First-principles data

V<sub>5</sub>Se<sub>2</sub> in I4/mmm, No. 139
functional: HSE12
calculated band gap: 0.0 eV

C<sub>4</sub>H<sub>5</sub>BrClN<sub>3</sub> in P-1, No. 2
functional: rVV10
remark: doubtful
average electron effective mass: 4.08 m_0

Lu<sub>2</sub>Pt<sub>5</sub>Si<sub>2</sub> in P4/mmm, No. 123
functional: PET-OMat-S (machine-learned potential)
formation enthalpy: -1.1 eV per atom

Co<sub>2</sub>B (dicobalt boride) in I4/mcm, No. 140, +2.4% biaxial strain in the (001) plane, other dimensions held
functional: DFT (LDA)
calculated band gap: 0.0 eV
lab value: unstrained Co2B (I4/mcm): band gap 0 eV (a metal, no gap)

Mn2S3 in R-3c, -1.5% biaxial strain in the (0001) plane
functional: MACE-MPA-0 (machine-learned potential)
V/N: 16 Å³/atom

Zr<sub>4</sub>CoRh<sub>5</sub>Sn<sub>4</sub> in Pm, No. 6
functional: PET-OMat-S (machine-learned potential)
formation enthalpy: -0.7 eV per atom

Xe in Fm-3m
functional: HSEsol
remark: doubtful: the result may owe much to the strain of another method's geometry
average electron effective mass: 0.45 m_0

NaMn3O6 in C2/m
functional: TASK
net spin moment: 1.0 μB/atom